DFT results

RPBE on rescaled r2SCAN geometries gives F trapped at a vacancy of C in VC [Fm-3m] (F next to 6 V and 12 C) (remark: not checked against measurements; run without spin, though r2SCAN would give the crystal moments) a binding energy of interstitial fluorine to the vacancy excluding ZPE (positive for attraction) of 2.25 eV and a trapping energy of interstitial fluorine at the vacancy (positive if trapping is favourable, including r2SCAN zero-point energy) of 2.25 eV.